DFT (r2SCAN) run on spinel magnesium orthogermanate, tellurium substitutional on magnesium (Te_Mg), 1 in 16 finished: energy of substitution = 9.80 eV
r²SCAN+SOC run on Zr3Ti3GaSb2 (P-62m), Bi substituting for Sb, 1 in 6 (remark: doubtful: it includes the strain energy of another functional's geometry) finished: energy of substitution = 1.12 eV
DFT (r2SCAN) run on TaSn3S7Se (P3m1), antimony substitutional on tantalum (Sb_Ta), 1 in 4 (remark: doubtful: it includes the strain energy of another functional's geometry) finished: energy of substitution = 1.82 eV
DFT-PBEsol run on Te (P212121), Bi substituting for Te (site 2 of 4), 1 in 32 finished: energy of substitution = 0.24 eV
DFT-PBEsol run on MnFePd3Ni3 intermetallic (P4mm), silver substitutional on manganese (Ag_Mn), 1 in 4 finished: energy of substitution = 0.77 eV
hybrid DFT (HSE06) run on zinc-blende mercuric selenide (F-43m), tin substitutional on mercury (Sn_Hg), 1 in 16 finished: energy of substitution = 0.49 eV
DFT-PBEsol run on omega-phase titanium, substitutional germanium (Ge_Ti) (14-fold site), 1 in 36 finished: energy of substitution = -1.28 eV
WC run on Rb3MgH5 (I4/mcm), Bi substituting for Mg, 1 in 4 (remark: doubtful: it includes the strain energy of another functional's geometry) finished: energy of substitution = 2.73 eV
DFT (r2SCAN) run on magnesium cadmium selenide (Mg2Cd3Se5) (Cm), bismuth substitutional on selenium (Bi_Se) (site 1 of 5), 1 in 15 finished: energy of substitution = 3.13 eV
rVV10 run on Ta2Mo3S5Se5 (P1), antimony substitutional on molybdenum (Sb_Mo) (next to 4 S and 2 Se), 1 in 6 finished: energy of substitution = 3.94 eV
DFT-PBEsol run on δ-dinickel silicide, copper substitutional on nickel (Cu_Ni) (site 1 of 2), 1 in 16 finished: energy of substitution = 0.80 eV
DFT (r2SCAN) run on MoP (molybdenum phosphide) (P3m1), hafnium substitutional on molybdenum (Hf_Mo), 1 in 18 finished: energy of substitution = -0.71 eV
DFT (r2SCAN) run on HfSnS2Se2 (C2), phosphorus substitutional on sulfur (P_S) (3-fold site), 1 in 8 finished: energy of substitution = 2.08 eV
r²SCAN+SOC run on vanadium phosphide (V3P) (Pm-3n), arsenic substitutional on phosphorus (As_P), 1 in 8 finished: energy of substitution = 0.82 eV
MACE-MPA-0 (machine-learned potential) run on 1T-tin(IV) selenide, sodium substitutional on tin (Na_Sn), 1 in 9 (remark: doubtful: it includes the strain energy of another functional's geometry) finished: energy of substitution = 1.22 eV
hybrid DFT (HSE06) run on hexagonal β-CuCNS, hafnium substitutional on copper (Hf_Cu), 1 in 8 finished: energy of substitution = 2.43 eV
MS-PBEl run on Bi2Ti4O11 (C2/m), Zr substituting for Ti (site 2 of 2), 1 in 8 (remark: doubtful: it includes the strain energy of another functional's geometry) finished: energy of substitution = -0.74 eV
PBEsol+SOC run on Sc3AsS2 (P-3m1), Sb substituting for As, 1 in 4 finished: energy of substitution = 1.37 eV
hybrid DFT (HSE06) run on Pt3NiCuAl3 intermetallic (R3), palladium substitutional on nickel (Pd_Ni), 1 in 4 finished: energy of substitution = -0.87 eV
hybrid DFT (HSE06) run on Cu5Si (pentacopper silicide) (Cm), aluminum substitutional on silicon (Al_Si), 1 in 6 finished: energy of substitution = -0.56 eV
r²SCAN+D3(BJ)-ATM+SOC run on hafnium zirconium titanium selenide (HfZr2TiSe8) (P3m1), tellurium substitutional on selenium (Te_Se) (site 7 of 8), 1 in 32 (remark: doubtful: it includes the strain energy of another functional's geometry) finished: energy of substitution = 0.95 eV
DFT-PBEsol run on Mg3CrPt12 intermetallic (P4/mmm), cobalt substitutional on platinum (Co_Pt) (site 3 of 5), 1 in 24 finished: energy of substitution = 1.02 eV
r²SCAN+SOC run on cesium zinc tin telluride (Cs2ZnSnTe4) (I-42m), lead substitutional on tin (Pb_Sn), 1 in 4 (remark: doubtful: it includes the strain energy of another functional's geometry) finished: energy of substitution = 0.58 eV
r²SCAN+D3(BJ)+SOC run on HgZnSTe (P2), bismuth substitutional on tellurium (Bi_Te) (next to 1 Hg and 3 Zn), 1 in 6 (remark: doubtful: it includes the strain energy of another functional's geometry) finished: energy of substitution = 1.64 eV
PET-OMat-S (machine-learned potential) run on AgZn2GaSe4 (I-42m), Cl substituting for Se, 1 in 16 finished: energy of substitution = 0.08 eV
r²SCAN+SOC run on barium strontium tantalum oxide (Ba2SrTaO6) (P21/c), sodium substitutional on strontium (Na_Sr), 1 in 4 (remark: doubtful: it includes the strain energy of another functional's geometry) finished: energy of substitution = 4.60 eV
hybrid DFT (HSE06) run on keatite (SiO2) (P43212), Se substituting for Si (site 1 of 2), 1 in 12 (remark: doubtful: it includes the strain energy of another functional's geometry) finished: energy of substitution = 8.73 eV
DFT-PBEsol run on Si5GeSn4 (C2), lead substitutional on silicon (Pb_Si) (site 5 of 5), 1 in 15 finished: energy of substitution = 0.48 eV
DFT (r2SCAN) run on silver sulfide (AgS2) (Cc), tellurium substitutional on sulfur (Te_S) (site 4 of 4), 1 in 24 finished: energy of substitution = 0.42 eV
hybrid DFT (HSE06) run on W2GeSi3 (P21/m), aluminum substitutional on germanium (Al_Ge), 1 in 4 (remark: doubtful: it includes the strain energy of another functional's geometry) finished: energy of substitution = -0.61 eV
hybrid DFT (HSE06) run on Sc4Ir3Ni intermetallic (I4/mmm), iron substitutional on iridium (Fe_Ir) (site 1 of 2), 1 in 12 finished: energy of substitution = 3.20 eV
DFT-PBEsol run on cadmium mercury zinc sulfide (Cd2Hg3ZnS6) (P3m1), arsenic substitutional on sulfur (As_S) (site 5 of 6), 1 in 24 finished: energy of substitution = 2.01 eV